First-principles data

formula & system & functional & remark & Zn 2p3/2 XPS binding energy referred to the vacuum level of the surface before adsorption and calibrated to a single measured peak [eV] \\
\hline
pristine wurtzite ZnO(10-10) & surface Zn atom (bonded to 3 O, and to O of the adsorbate; 0.1 Å above the adsorbate-free surface's top heavy atom; one of 2 alike) beside the adsorbed product of the step MoO2Cl* → MoO2* + Cl* (earlier: MoO2Cl2 dissociates at its bond to Cl), adsorbed at a surface density of 0.75 × 10¹⁴ per cm² & HSE06 ΔSCF on r²SCAN+rVV10 geometries & its lab check passed, but had no case like this; its calibration, in a metal, may not carry over; the product may have lower forms & 1026.07 \\
clean amorphous InGaZnO$_{4}$ surface & surface Zn atom (bonded to 3 O, and to Cl of the adsorbate; 1.7 Å below the adsorbate-free surface's top heavy atom) beside reacted Si2Cl6 (split into Cl5Si2 (on O and Zn) and Cl (on Ga)), adsorbed at a surface density of 0.86 × 10¹⁴ per cm² & PBEsol ΔSCF on r²SCAN+rVV10 geometries & its lab check passed, but had no case like this; one small patch, and a learned potential made the glass; its calibration, in a metal, may not carry over; other products may be lower & 1027.49 \\